DFT results

sodium magnesium phosphate (Pnma, #62) by r²SCAN => computed VBM–CBM gap 5.78 eV
Ba₂GaGe₄Ir₄ (Cmcm, #63) by r²SCAN => worst-axis resistivity scaling figure of merit ρ_0 × λ 68.7 ×10⁻¹⁶ Ω m²